When tetragonal MnPd9Ga2 (P4/mmm, no. 123) is calculated with r2SCAN, the abs(CQ) for Ga is 1.01 MHz and the highest NQR transition frequency for Ga is 0.503 MHz.
When monoclinic Be2PH (Pm, no. 6) is calculated with r2SCAN, the distance between the nearest beryllium and hydrogen atoms is 1.43 Å and the distance between the nearest beryllium and phosphorus atoms is 2.15 Å.